DFT results

According to r2SCAN + T-matrix and Boltzmann transport, Au on Zn's site in wurtzite ZnO (space group P63mc) (charge +1, Au relaxed off the site, no free-carrier scattering, 1e20 defects/cm³, averaged over directions) (remark: this method missed its lab check on dopants that give free carriers; the defect's scattering is probably a little low; sensitive to a small gap between the defect's levels) has a phonon thermal conductivity at room temperature with mean free paths limited to 20 nm by boundary scattering of 8.67 W m⁻¹ K⁻¹, a phonon thermal conductivity at room temperature with mean free paths limited to 100 nm by boundary scattering of 14.2 W m⁻¹ K⁻¹ and a phonon thermal conductivity at room temperature with mean free paths limited to 1000 nm by boundary scattering of 19.7 W m⁻¹ K⁻¹.

At the PBEsol (partly with r2SCAN force constants) + T-matrix and Boltzmann transport level, Li on C's site in 4H-SiC (space group P63mc) (4H polytype, quasi-cubic (k) C site, charge +1, Li relaxed off the site, like an interstitial beside a vacancy, no free-carrier scattering, 1e20 defects/cm³, averaged over directions) (remark: the same calculation in r2SCAN missed its lab check on dopants that give free carriers; the defect's scattering is probably a little low; from a small supercell, whose images affect the defect strongly; sensitive to a small gap between the defect's levels) shows a κ_lat at room temperature with the defect modeled as a pure force-constant perturbation of 125 W m⁻¹ K⁻¹.

According to r2SCAN + T-matrix and Boltzmann transport, Be(Ga) in ZnInGaO4 (space group R3m, rhombohedral) (ordered model, charge +1, no free-carrier scattering, 1e20 defects/cm³, averaged over directions) (remark: this method missed its lab check on dopants that give free carriers; the defect's scattering is probably a little low; the real, disordered material conducts heat much less well) has a κ_lat at room temperature with the defect modeled as a pure force-constant perturbation of 17.8 W m⁻¹ K⁻¹.